* BaSeS (Cmcm): HSEsol calculated band gap 1.80 eV
* Ru2Al3 (I4/mmm), Pt substituting for Al (next to 6 Al and 8 Ru), 16.7% Pt: LDA (VWN) density of states within about 0.4 eV of the Fermi level 0.435 states/eV per atom
* Si2Se, 2D sheet: LDA electron affinity 4.86 eV
* MgCdHg2Te4 (R3m), (11-20) face, 6.9 Å film: HSE mean distance to the nearest neighbour 2.773 Å, distance between the film's outermost nuclei 5.038 Å, shortest distance between two atoms 2.730 Å